Simulation summary

- Zr2Zn3 (space group Cmcm): r2SCAN+SOC (remark: doubtful: it includes the strain energy of another functional's geometry) E_f -0.3 eV per atom
- CsRb2Ag3Sb2 (space group R-3m): GGA-PBEsol average volume per atom 33 A^3/atom
- FeCu4S4 (space group I-42m): PBEsol+DMFT largest local d moment surviving at long times in the paramagnet 2.809 μ_B, largest equal-time local magnetic moment of any d shell 3.014 μ_B
- TaW2MoP4 (space group P-6m2), (11-20) surface, 8.1 Å film: r2SCAN+SOC work function 4.5 eV